Calculated properties

Within hybrid DFT (HSE06), As on N's site next to Fe on Ga's site in wurtzite GaN in P63mc (charge +2, spin 5/2, about Cs symmetry, nucleus: Ga with 3 N at 1.89 to 1.90 Å and 1 As at 2.42 Å, 4.0 Å from the atom with the most spin, mean of 2 alike) (remark: a state with opposed spins is lower; not HSE06's ground state; the isotropic part lacks core polarization) is found to have a ⁶⁹Ga principal hyperfine coupling constant (smallest in magnitude) of -9.07 MHz, an intermediate-magnitude principal value of the ⁶⁹Ga hyperfine tensor of -20.2 MHz and a principal value of A(⁶⁹Ga) with the greatest magnitude of -20.4 MHz.
Within hybrid DFT (HSE06), the Oᵢ-Ge_Ga complex in β-Ga₂O₃ (charge 0, spin 1/2, on the Ga site with 4 O at a mean 1.84 Å, about C1 symmetry, nucleus: Ga with 6 O at 1.94 to 2.10 Å, 2.9 Å from the atom with the most spin) (remark: this charge is never the stable one; the isotropic part lacks core polarization) is found to have a ⁶⁹Ga principal hyperfine coupling constant (smallest in magnitude) of -24.1 MHz, an intermediate-magnitude principal value of the ⁶⁹Ga hyperfine tensor of -24.7 MHz and a principal value of A(⁶⁹Ga) with the greatest magnitude of -26.0 MHz.